Within HSE06 on r2SCAN geometries, the F-43m SiGe host with tin incorporated at 3.7% of the silicon lattice positions (8.7×10²⁰ cm⁻³) (ordered alloy, periodic array of neutral dopants, at the undoped r2SCAN lattice, no spin-orbit coupling) (remark: not checked against measurements) is found to have a free-carrier-to-dopant ratio n_free/N_dop (carriers in host bands) of 0.00, a theoretical intrinsic band gap of the host material of 1.100 eV and a theoretical energy gap between the highest occupied and lowest unoccupied bands of the doped cell on the k-point mesh of 1.047 eV.

Within r²SCAN, diamond-structure Si (Fd-3m) in which N replaces 0.781% of the atoms (N_N = 3.9×10²⁰ cm⁻³) (periodic array of neutral dopants, at the undoped r2SCAN lattice, site symmetry 3m, no spin-orbit coupling) (remark: not checked against measurements; another form is close in energy, and other methods may prefer it; one dopant per cell can't show mixed charge states) is found to have a free-carrier-to-dopant ratio n_free/N_dop (carriers in host bands) of 0.00.

β-phase Ga2O3 (C2/m) at a doping level of 1.6×10²¹ cm⁻³ (Mo substituting for 4.17% of the Ga atoms) (periodic array of neutral dopants, site beside 6 O, at the undoped r2SCAN lattice, no spin-orbit coupling) was studied in HSE06 on r2SCAN geometries (remark: not checked against measurements; one dopant per cell can't show mixed charge states), where its free-carrier-to-dopant ratio n_free/N_dop (carriers in host bands) equals 0.00.

InGaZnO4:Mg (R3m) at a doping concentration of 7.7×10²⁰ cm⁻³ (6.25% of Zn replaced) (crystal with Ga and Zn in separate layers, periodic array of neutral dopants, at the undoped r2SCAN lattice, no spin-orbit coupling) was studied in LAK on r2SCAN geometries (remark: not checked against measurements), where its free-carrier-to-dopant ratio n_free/N_dop (carriers in host bands) equals 0.00.

In2O3:Y (Ia-3, 6.25% of In sites, [Y] = 1.9×10²¹ cm⁻³) (periodic array of neutral dopants, site beside 6 O, at the undoped r2SCAN lattice, site symmetry 2, no spin-orbit coupling) was studied in LAK on r2SCAN geometries (remark: not checked against measurements; another form is close in energy, and other methods may prefer it), where its free-carrier-to-dopant ratio n_free/N_dop (carriers in host bands) equals 0.00.

InGaZnO4:Al (R3m) at a doping concentration of 4.9×10²⁰ cm⁻³ (4% of In replaced) (crystal with Ga and Zn in separate layers, periodic array of neutral dopants, at the undoped r2SCAN lattice, no spin-orbit coupling) was studied in LAK on r2SCAN geometries (remark: not checked against measurements), where its free-carrier-to-dopant ratio n_free/N_dop (carriers in host bands) equals 0.00.

Within LAK on r2SCAN geometries, Si (Fd-3m) doped with 1.56 at.% substitutional Pb (7.7×10²⁰ cm⁻³) (periodic array of neutral dopants, at the undoped r2SCAN lattice, no spin-orbit coupling) (remark: not checked against measurements) is found to have a free-carrier-to-dopant ratio n_free/N_dop (carriers in host bands) of 0.00.

Within LAK on r2SCAN geometries, R3m-phase InGaZnO4 doped on the Ga site at Y/(Y + Ga) = 25 at.% (3.1×10²¹ Y atoms/cm³) (crystal with Ga and Zn in separate layers, periodic array of neutral dopants, at the undoped r2SCAN lattice, no spin-orbit coupling) (remark: not checked against measurements) is found to have a free-carrier-to-dopant ratio n_free/N_dop (carriers in host bands) of 0.00.

Within HSE06 on r2SCAN geometries, In2O3 (Ia-3) with Al on 3.12% of the In sites (9.5×10²⁰ cm⁻³) (periodic array of neutral dopants, site beside 6 O, at the undoped r2SCAN lattice, site symmetry -3, no spin-orbit coupling) (remark: not checked against measurements; another form is close in energy, and other methods may prefer it) is found to have a free-carrier-to-dopant ratio n_free/N_dop (carriers in host bands) of 0.00 and a theoretical energy gap between the highest occupied and lowest unoccupied bands of the doped cell on the k-point mesh of 2.564 eV.